Computed values

Calculations on Au5InF8 (R-3m) with DFT-LDA yield an atomic volume of 14.2 A^3/atom.
With r²SCAN+rVV10, we obtain for Bi2CF2 (P-3m1) a ΔEf of -0.68 eV per atom.
With r2SCAN meta-GGA, we obtain for Mn2Co2Pd2GaAl (P-4m2) an a of 4.205 Å, a lattice parameter c of 5.981 Å, a mass per unit volume of 8.436 g/cc and a mean distance to the closest neighbouring atom of 2.576 Å.
With PET-OMat-S (machine-learned potential), we obtain for Nb2MoIr3Co6 (Pmmm) an atomic volume of 13.1 A^3/atom.
Calculations on LuCu3P2 (P-3m1) with HSE06 hybrid DFT yield a density of electronic states g(E) within roughly 0.2 eV on either side of the Fermi level of 0.030 states/eV per atom, a modulus of rigidity (Hill average) of 39.77 GPa, a polycrystalline Young's modulus (Hill) of 107.0 GPa, an elastic constant C11 of 223.8 GPa, an elastic constant C12 of 86.44 GPa and an elastic constant C13 of 67.89 GPa.
With BEEF-vdW, we obtain for NS2 (Im-3) a modulus of rigidity (Hill average) of 3.06 GPa, a polycrystalline Young's modulus (Hill) of 7.76 GPa, an elastic constant C11 of 11.61 GPa, an elastic constant C12 of 2.58 GPa and an elastic constant C44 of 2.34 GPa.
With r2SCAN meta-GGA, we obtain for RbGeCl3 (Amm2) a ΔEf of -1.45 eV per atom.
With DFT (PBEsol), we obtain for LaNiRuAl2 (P4/nmm) an atomic volume of 17.9 A^3/atom.
With HSE06 hybrid DFT, we obtain for MnGaO3 (P63/mmc) a computed electronic band gap of 0.00 eV.
With HSE06 hybrid DFT, we obtain for TaRu4Al3 (P4/mmm) a bulk elastic modulus of 245 GPa.
With WC, we obtain for PdPb (Cmcm) a computed electronic band gap of 0.00 eV.
With r²SCAN+SOC, we obtain for TiRuPtCu (Pmmm) (external pressure of 6 GPa) a density of electronic states g(E) within roughly 0.2 eV on either side of the Fermi level of 0.859 states/eV per atom and an avg. Fermi velocity vF of 2.703 10⁵ m/s.
With r2SCAN meta-GGA, we obtain for Ta2Mo5Co (Pmmm) an atomic volume of 15.6 A^3/atom.
With HSE06+D3, we obtain for C38H52N2O2 (P-1) a computed Eg^dir of 2.920 eV.
With vdW-DF2, we obtain for NbWCoAl6 (P2) (remark: doubtful: it includes the strain energy of another functional's geometry) a ΔEf of -0.17 eV per atom.
With DFT (PBEsol), we obtain for Li2CdPbO4 (P2/m) (remark: doubtful: it relaxed to a cell whose proportions differ from the given one's by over 8%) an atomic volume of 11.6 A^3/atom.
Calculations on VMnAl2 (P4/mmm) (+1.5% biaxial strain in the (001) plane) with SevenNet-0 (machine-learned potential) yield an atomic volume of 14.0 A^3/atom.
With r2SCAN meta-GGA, we obtain for Mg2CuGaSe4 (I-4) (at 6 GPa) an optical absorption threshold at 10 per micron of 2.775 eV, a reflectance at 589 nm of 21.80 %, a refractive index at a wavelength of 589 nm of 2.748, an extinction coefficient k at 589 nm of 0.092, a refractive index at a wavelength of 193 nm of 2.784 and an extinction coefficient k at 193 nm of 1.758.
With DFT (PBEsol), we obtain for Ba6NiCu (P-31c) (remark: without LO-TO splitting) a top zone-centre optical mode of 111 cm⁻¹.
Calculations on ZrV2N (P4/nmm) with vdW-DF-cx yield a density of electronic states g(E) within roughly 0.2 eV on either side of the Fermi level of 0.805 states/eV per atom.
With r2SCAN meta-GGA, we obtain for InAl2As3 (Cm) (Imm2 site ordering) an atomic volume of 24.5 A^3/atom.
Calculations on C4H10 (P21/c) (at 4 GPa) with SCC-DFTB+LJ (tight binding) (remark: doubtful) yield a hole effective mass (harmonic mean over directions) of 5.408 mₑ.
Calculations on Nb2Ir5Mn (Amm2) with r2SCAN meta-GGA yield a magnetization M of 0.41 μB/atom.
Calculations on Mn3Ga4 (Immm) with DFT (PBEsol) yield an atomic volume of 13.6 A^3/atom.